The (110) face of Zr4WZn3 [P4/mmm] (11.8 Å film) was studied in HSEsol (remark: doubtful: it includes the strain energy of another functional's geometry), where its surface energy equals 2.11 J/m2.
A neutral Ag vacancy (next to 3 S and 1 Se) in Ag2TeS2Se [Cc] (48-atom cell, from the pure elements) was studied in DFT-HSE06 (remark: doubtful: it includes the strain energy of another functional's geometry), where its formation energy equals 1.62 eV.
A neutral Zr vacancy (VZr) in K2ZrTaO6 [Fm-3m] (40-atom cell) was studied in DFT-r2SCAN, where its density of states within about 0.4 eV of the Fermi level equals 0.761 states/eV per atom.
The (110) surface of BaZnO2 [Pna21] (9.6 Å film) was studied in optB88-vdW (remark: doubtful: it includes the strain energy of another functional's geometry), where its surface energy equals 0.82 J/m2.
A (110) film of BaInTaO5 (about 11 Å thick (on the ordered crystal's own axes), with Ca for the outermost Ba) was studied in DFT-r2SCAN, where its computed smallest direct gap equals 3.283 eV.
A substitutional Si impurity at the N site (SiN) (site 3 of 4) in Sr2NbN3 [C2/c] (1 in 12) was studied in optB88-vdW, where its net spin moment of the cell equals 1 μB and its largest spin moment on one atom equals 0.557 μB.
Within DFT-r2SCAN, the (11-20) surface of MgPbSSe [P-6m2] (9.9 Å film) is found to have an electron affinity of 3.93 eV.
L12 FePd3 [Pm-3m] was studied in DFT-HSE06, where its density of states within about 0.4 eV of the Fermi level equals 0.388 states/eV per atom, its spin polarisation near the Fermi level equals -28.99 % and its largest spin moment on one atom equals 3.821 μB. When it is measured, the ordered moment is 2.86 μB (for Fe, ordered alloy, neutron diffraction).
Ni substituting for Ge in Hf5Ge3 [P63/mcm] (1 in 12) was studied in DFT-r2SCAN, where its lattice constant a equals 7.932 Å, its lattice constant c equals 5.553 Å, its mean distance from the doped site to its 11 nearest neighbours equals 2.879 Å and its change in volume per atom equals -0.364 %.
Within DFT-HSE06, the (11-20) face of YScAl2N4 [R3m] (7.8 Å film) is found to have an ionization energy of 4.07 eV.
A neutral Bi-on-Zr antisite defect (BiZr) (site 1 of 2) in Zr3Ni4Bi2Sb2 [Fmm2] (33-atom cell, from the pure elements) was studied in DFT-PBEsol, where its formation energy equals 3.18 eV.
Within DFT-r2SCAN, a neutral Bi vacancy (VBi) in NaGeBiTe3 [P3m1] (24-atom cell) is found to have a mean outward shift of the defect site's first shell of neighbours of 0.005 Å and a largest shift of a host atom of 0.454 Å.